First-principles data

formula, space group, system, method, result
Co2NiRuSi8, "P2/m, No. 10", under biaxial strain of -2.4% in the (100) plane, SevenNet-l3i5 (machine-learned potential), strain energy Es 6.878 meV/atom; average in-plane stress (tensile positive) -3.073 GPa
cadmium dibromide, -, "2D form, ε_biax = +0.75% in plane", r2SCAN, "strain energy Es 0.627 meV/atom; average in-plane stress σ2D (+ tensile, − compressive) 0.289 N/m"
Ga6NP5, "C222, No. 21", under biaxial strain of +1.2% in the (001) plane, GFN1-xTB (tight binding), strain energy Es 2.009 meV/atom; average in-plane stress (tensile positive) 1.268 GPa
CuPt-ordered Ga2PAs, R3m, +2.25% biaxial strain in the (0001) plane, GFN1-xTB (tight binding), strain energy Es 9.135 meV/atom; average in-plane stress (tensile positive) 2.740 GPa
orthorhombic silicon(IV) sulfide, -, under biaxial strain of +1.6% in the (001) plane, SevenNet-0+D3(BJ) (machine-learned potential), strain energy Es 0.976 meV/atom; average in-plane stress (tensile positive) 0.385 GPa
rocksalt silver monochloride, -, "+2.4% biaxial strain in (111), no Poisson relaxation", r2SCAN, strain energy Es 5.726 meV/atom; average in-plane stress (tensile positive) 2.284 GPa
In2GaAlO6, R3, +0.5% biaxial strain in the (11-20) plane, MACE-MPA-0 (machine-learned potential), strain energy Es 0.499 meV/atom; average in-plane stress (tensile positive) 1.421 GPa
GeHfRh, "P-62m, No. 189", +1% strain applied along the [0001] axis, MACE-MPA-0 (machine-learned potential), strain energy Es 0.696 meV/atom; uniaxial stress σ (positive in tension) 1.357 GPa
Ba2O6SnZr, "P4/mmm, No. 123", +1.5% strain applied along the [001] axis, PBEsol, strain energy Es 2.424 meV/atom; uniaxial stress σ (positive in tension) 3.769 GPa
CdS2SeZn2, "P3m1, No. 156", "+2.4% biaxial strain in (0001), no Poisson relaxation", Stillinger-Weber (force field), strain energy Es 14.04 meV/atom; average in-plane stress (tensile positive) 4.088 GPa
ordered Cd0.5Zn0.5S, "R3m, No. 160", under biaxial strain of -1% in the (10-10) plane, PBEsol, strain energy Es 1.676 meV/atom; average in-plane stress (tensile positive) -1.070 GPa
Hf2N5Nb2Zr, "Immm, No. 71", under biaxial strain of +0.75% in the (001) plane, PBEsol, strain energy Es 2.031 meV/atom; average in-plane stress (tensile positive) 3.941 GPa
ordered W0.75Mo0.25SSe, "Cm, No. 8", under biaxial strain of +1.6% in the (100) plane, SevenNet-l3i5+D3(BJ) (machine-learned potential), strain energy Es 10.46 meV/atom; average in-plane stress (tensile positive) 2.929 GPa
O6PtSr2Te, "I4/m, No. 87", under biaxial strain of -1.5% in the (100) plane, PBE, strain energy Es 4.492 meV/atom; average in-plane stress (tensile positive) -3.425 GPa
CoFe2Ni2Pt3, "Pmm2, No. 25", under +6.75% shear between [001] and [010], MACE-MPA-0 (machine-learned potential), strain energy Es 22.78 meV/atom; shear component of the stress tensor 8.157 GPa
indium gallium zinc oxide, "R3m, No. 160", -1% strain applied along the [11-20] axis, PBEsol, strain energy Es 0.592 meV/atom; uniaxial stress σ (positive in tension) -1.612 GPa